| Formula | Symmetry | Method | Shear modulus [GPa] | Young's modulus [GPa] |
|---|---|---|---|---|
| Li3Ag4AuSi4P8 | P2 | r2SCAN | 37 | 96 |
| lead metatantalate | #62 | PBEsol | 71 | 181 |
| thallium copper selenide TlCu3Se2 | #12 | r2SCAN+rVV10 | 19 | 50 |
| potassium gold sulfide KAuS | #63 | r2SCAN+rVV10 | 11 | 27 |
| Ga15P5Se11 | Cm | r2SCAN+rVV10 | 26 | 65 |
| TiWO4 | C2/m | r2SCAN+rVV10 | 115 | 298 |
| intermetallic TaMnCo6 | #225 | r2SCAN | 57 | 156 |
| SrLa7Ni4Se8S8 | #8 | PBEsol | 30 | 80 |
| lithium titanium nickel germanide Li4Ti4Ni5Ge5 | #82 | r2SCAN | 82 | 204 |
| nickel palladium oxide NiPd3O8 | #164 | r2SCAN | 41 | 100 |
| AgCuZn2Au2Si2Te8 | P2 | r2SCAN | 22 | 57 |
| RbRh5S8 | C2/m | r2SCAN | 36 | 93 |